TaNi6Cd [P4/mmm] by PET-OMat-S (machine-learned potential) -> cell volume per atom 12.6 A^3/atom
MoCr₂C [Cmcm, No. 63], +1.5% [100] uniaxial strain, lateral dimensions fixed by r2SCAN -> ⟨dNN⟩ 2.145 Å, shortest Mo–X distance (X in the first shell) 2.301 Å, maximum distance from Mo to its first-shell neighbors 2.974 Å